Computed values

Compound, System, Functional, Remark, Harmonic vibrational frequency [cm^-1]
alpha-cristobalite SiO₂ (101) surface carrying 4.9 × 10¹⁴ single silanols/cm², "band of the Si-O stretch of OH bonded to Si (mixed with the motion of the slab's own bonds; the lower in wavenumber of 2 such; one mode per cell) at the reacting site before the step O-HfCl3* + HCOOH → O-HfCl2(O2CH)* + HCl (earlier: HfCl4 binds at O-H and loses Cl as HCl), slab model with a cell area of 1.6 nm²", rev-vdW-DF2, such values missed their lab check in r2SCAN+rVV10, 903